DFT results

| crystal | functional | closest C(ads)–Ir(surf) contact [angstrom] |
|---|---|---|
| C(ads) on Ir(111) | rev-vdW-DF2 | 1.93 |